Task: estimate the HSE06 hybrid DFT result for an O vacancy (charge +1; the missing O was bonded to 1 In, 1 Ga and 2 Zn; nearest metals Ga at 1.8 Å, Zn at 1.9 Å, In at 2.5 Å, Zn at 2.8 Å and Ga at 3.6 Å) in amorphous InGaZnO₄ generated with a cooling rate of 3 K/ps (remark: not checked against measurements; a learned potential made the glass; it may ionize in a larger cell).
Answer: energy relative to the average of the states with one more and one fewer electron (positive means this form is never stable) 0.63 eV

Q: What does PBEsol (partly with r2SCAN force constants) + T-matrix and Boltzmann transport give for a Br-for-As substitution in zinc-blende AsGa in F-43m, cubic (defect charge +2, carrier-phonon scattering not included) (remark: the same calculation in r2SCAN missed its lab check on dopants that give free carriers; the defect's scattering is probably a little low)?
A: The 300 K lattice thermal conductivity at a defect density of 1E17 cm-3 is 35.9 W/m·K, the phonon heat conductivity for 1 × 10¹⁸ defects per cubic centimetre at 300 K is 35.6 W/m·K, the κph (T = 300 K, n_def = 1 × 10¹⁹ cm⁻³) is 32.9 W/m·K, the lattice contribution to the thermal conductivity at 300 K with 1 × 10²⁰ defects per cm³ is 21.9 W/m·K and the lattice thermal conductivity at 300 K for a defect concentration of 1 × 10²¹ cm⁻³ is 9.06 W/m·K.

Q: What does HSE06-D3(BJ)//r2SCAN+rVV10 give for the reaction O-[C10H23Si]* + Ru(EtCp)2 → O-Ru(EtCp)* + [C10H23Si]EtCp (Ru(EtCp)2 = bis(ethylcyclopentadienyl)ruthenium) at a full inhibitor layer of (dimethylamino)dimethyl(octyl)silane (bound by SiMe2(nOct)(NMe2) + H* → SiC10H23* + C2H7N; 0.7 per nm²) on methylated amorphous SiO2 (a model of SiOCH), with 2.8 Si-CH3 and 1.4 OH per nm² (1.45 nm² cell) (remark: not checked against measurements; a higher saddle may lie on the way; from a constrained structure, not a true saddle; one patch of a glass that a learned potential made; the slab may have a lower form)?
A: The transition-state level, with the zero of energy at the separated reactants is 3.06 eV and the barrier height measured from the adsorbed state is 3.79 eV.

Q: What does unimolecular rate theory on CCSD(T)//PBE0-D3(BJ) give for gaseous ScCl3 (10 Pa in 100 Pa N₂) (remark: the same calculation in ωB97M-V missed its lab check on main-group rates; the vapour is mostly oligomers, which may decompose faster; faster routes may be missing)?
A: The lg(k_upper / s⁻¹) at 100 °C, one-step unimolecular decomposition via monomers, sum over channels is -63.6, the lg(k_upper / s⁻¹) at 200 °C, one-step unimolecular decomposition via monomers, sum over channels is -46.0, the lg(k_upper / s⁻¹) at 300 °C, one-step unimolecular decomposition via monomers, sum over channels is -34.7 and the lg(k_upper / s⁻¹) at 400 °C, one-step unimolecular decomposition via monomers, sum over channels is -26.7.